Task: estimate the HISS result for C on O's site with added H near the interface of amorphous SiO2 on β-Ga2O3(-201) (3.2 Å into β-Ga$_{2}$O$_{3}$ from interface 1) (remark: one site in one model; the passivant doesn't stay bonded at the defect; includes a wider rearrangement of the stack; an unsure charge correction; its depth differs with its charge; the same calculation in HSE06 missed its lab check).
Answer: ε(+7/-1) above the β-Ga$_{2}$O$_{3}$ valence band maximum 3.49 eV

Task: estimate the HISS result for interstitial hydrogen near the interface of amorphous Al$_{2}$O$_{3}$ on (-201) β-Ga$_{2}$O$_{3}$ (0.2 Å into the β-Ga2O3 from interface 1, bonded to 1 O at charge +1, bonded to 3 Al at charge -1) (remark: one site in one model; the same calculation in HSE06 missed its lab check).
Answer: ε(+1/-1) above the β-Ga$_{2}$O$_{3}$ valence band maximum 5.08 eV